Simulation summary

| Crystal | Symmetry | Case | Functional | Result |
|---|---|---|---|---|
| SbTeSe$_{2}$ | #1 | - | vdW-DF-cx | magnetic moment 0.00 μB/atom |
| Zn$_{7}$SrO$_{8}$ | #156 | (21$\bar{3}$0) surface | r2SCAN meta-GGA | surface energy 0.74 J/m2 |